DFT results

ordered W0.5Mo0.5Al5 [P312, no. 149]; EAM (force field); atomic volume 17.0 Å^3/atom
Hf3Zr4C2N5 [I4mm]; DFT (PBE); D(E) averaged from about 0.4 eV below to about 0.4 eV above E_F 0.260 states/eV per atom
Mo1 S1 Se1 [Cm, no. 8], (100)-plane biaxial strain: +1%; GFN1-xTB (tight binding) (remark: doubtful: it relaxed to a cell whose proportions differ from the given one's by over 8%); effective mass of electrons 0.85 mₑ
Al1 As4 In5 Sb2 [Pmm2, no. 25]; SevenNet-l3i5 (machine-learned potential); atomic volume 30.7 Å^3/atom